Simulation summary

## monoclinic HfO2 (space group P21/c), C on O's site next to Ta on Hf's site, charge 0, spin 1/2, on the O site with 4 Hf at a mean 2.20 Å, about C1 symmetry, nucleus: Hf with 6 O at 2.03 to 2.25 Å and 1 C at 2.34 Å, 2.34 Å from the atom with the most spin
hybrid DFT (HSE06) results
remark: hardly checked against measurements for such a metal; this charge is never the stable one; the isotropic part lacks core polarization
isotropic hyperfine coupling constant of ¹⁷⁷Hf: 87.2 MHz
¹⁷⁷Hf dipolar HFC A_dip (A∥ = A_iso + 2A_dip): 13.3 MHz